DFT (PBEsol) predicts that MgCuP(10-10) surface (P-62m, #189) (10.9 Å thick film) has a WF of 3.2 eV.